Calculated properties

PBEsol ΔSCF on r2SCAN+rVV10 geometries run on bare α-Al2O3(0001), surface Al atom (bonded to 3 O, and to N of the adsorbate; 0.3 Å above the adsorbate-free surface's top heavy atom; one of 2 alike) beside intact adsorbed SiMe2(NMe2)2, coverage 0.73 per nm² (remark: its lab check passed, but had no case like this; its calibration, in a metal, may not carry over; at best metastable, as a reacted form is lower) finished: core-level Al 2p3/2 binding energy (from the vacuum level of the adsorbate-free surface, calibrated to one measured line) = 78.19 eV